Simulation summary

compound	space group	system	theory	remark	result
Mo2WTaN4	No. 164	at a pressure of 6 GPa	r²SCAN	-	phonon-limited basal-plane resistivity at 300 K 11.50 micro-ohm cm; c-axis electron-phonon resistivity at 300 K 60.60 micro-ohm cm; λ 0.684; mean free path of electrons at 300 K 5.790 nm
Hf2SnSb3	P-4m2	+2.25% biaxial strain in the (100) plane, other dimensions held	GGA-PBEsol	without LO-TO splitting	highest Γ-point phonon frequency 191 cm⁻¹